DFT results

Within PBEsol, cubic Mn1 Sb1 Ti6 [No. 200] is found to have an average volume per atom of 16.1 Å³ per atom.
monoclinic Au1 Hf1 Na1 O3 [No. 12] (non-spin-polarized) was studied in r2SCAN, where its average volume per atom equals 14.1 Å³ per atom.